Computed values

Q: What does rev-vdW-DF2 give for Cu2CrSe4 in Ama2?
A: The net magnetic moment is 0.14 μB per atom.

Q: What does DFT-PBEsol give for ErZrBi in P4/nmm (at a pressure of 3 GPa) (remark: doubtful: the cells may be in different spin or electronic states, so their differences needn't come from the stated change)?
A: The net magnetic moment is 0.80 μB per atom.